{"formula": "CsRe(H3PO4)(HPO4)2", "sg": "P-1", "xc": "hybrid DFT (HSE06)", "theoretical least direct gap [eV]": 3.34}
{"formula": "orthorhombic RbLuFeO3", "sg": "Cmcm", "xc": "r2SCAN+U", "mean Bader basin volume (Rb) [Å³]": 26.2, "mean Bader basin volume (Lu) [Å³]": 12.2, "mean Bader basin volume (Fe) [Å³]": 10.9, "mean Bader basin volume (O) [Å³]": 17.0}
{"formula": "Y3Zn4In2", "sg": "C2/m", "xc": "DFT (r2SCAN)", "elastic constant (C46) [GPa]": -2.0}
{"formula": "ScZnAl", "sg": "Immm", "xc": "DFT (r2SCAN)", "width of hyperbolic range [eV]": 0.00, "mean interband ε2 from 800 to 2500 nm": 22}
{"formula": "tetragonal Pd4Ag3Bi", "sg": "I4/mmm", "xc": "hybrid DFT (HSE06)", "theoretical band gap [eV]": 0.00}
{"formula": "monoclinic CaV4O6", "sg": "P21/m", "xc": "r2SCAN+U", "bulk modulus [GPa]": 175}
{"formula": "triclinic MgCdS2", "sg": "P1", "xc": "DFT (r2SCAN)", "energy of formation [eV per atom]": -1.16}
{"formula": "orthorhombic Y3NiZn", "sg": "Fmmm", "xc": "DFT (r2SCAN)", "permittivity at 633 nm (ε1)": -5.1, "permittivity at 633 nm (ε2)": 16}
{"formula": "Tl2Se5", "sg": "C2/m", "xc": "r2SCAN+rVV10", "hole mass (at 8° from c) [m_e]": 0.18, "hole mass (at 8° from the normal to the bc plane) [m_e]": 1.1, "hole mass (along b) [m_e]": 1.1}
{"formula": "monoclinic Ni8Pt2Si", "sg": "C2/m", "xc": "DFT (r2SCAN)", "site moments (Pt) [μB]": 0.25}
{"formula": "triclinic KMnP2Se7", "sg": "P1", "xc": "r2SCAN+rVV10", "mean Bader charge (K) [e]": 0.85, "mean Bader charge (Mn) [e]": 1.19, "mean Bader charge (P) [e]": 0.51, "mean Bader charge (Se) [e]": -0.44}
{"formula": "monoclinic Ba3Sr2Ca2", "sg": "C2/m", "xc": "DFT (r2SCAN)", "energy of formation [eV per atom]": 0.02}